First-principles data

formula & case & functional & remark & vertical +1 → 0 trap level referenced to the VBM of 4H-SiC [eV] & E(q = 0, geometry of q = +1) − E(q = 0, relaxed geometry) [eV] & vertical 0 → +1 trap level referenced to the VBM of 4H-SiC [eV] & E(q = +1, geometry of q = 0) − E(q = +1, relaxed geometry) [eV] & offset ΔQ of the potential energy minima in the configuration coordinate diagram, +1/0 [amu^½ Å] \\
\hline
Si substituting for C close to the interface between SiO$_2$ and 4H-SiC(1$\bar{1}$00) & interface 2, depth 0.2 Å into a-SiO$_2$, CN(O) = 1, CN(Si) = 3 & HSE06 & one site in one model; its depth differs with its charge; this method missed its lab check & 1.14 & 0.56 & 0.09 & 0.50 & 1.2 \\